Calculated properties

Cd3ZnS3Te (space group Pm), -1% biaxial strain in the (010) plane by r²SCAN => calculated lowest direct bandgap 1.353 eV
ordered Rb₀.₈K₀.₂H (space group R3̄m), under biaxial strain of -3% in the (0001) plane by r²SCAN => lowest zone-center optical phonon frequency (negative if imaginary) 34.75 1/cm, average high-frequency dielectric constant 2.669, polarization-averaged long-wavelength refractive index 1.634, signed birefringence (nε − nω) 0.005
PtRh2 (space group P-3m1) by GGA-PBEsol => basal-plane ρλ 3.450 10⁻¹⁶ Ω m², out-of-plane (c-axis) ρλ product 4.161 10⁻¹⁶ Ω m²
ZnNi₂Ge (space group P4/mmm) by HSE => volume per atom 11.9 Å3/atom
InV₄SiC₂ (space group P6̄m2) by GGA-PBEsol (remark: without LO-TO splitting) => highest Γ-point phonon frequency 698 1/cm
KNaAl2Po3Te (space group C2) by LDA => CBM effective mass 0.26 m_0
Mo3S4SeTe (space group Cm), at 6 GPa by rVV10 => calculated lowest direct bandgap 1.140 eV
AgMgRbTe₂ (space group I4̄m2), ε_[001] = -0.5%, uniaxial by mBEEF => volume per atom 32.6 Å3/atom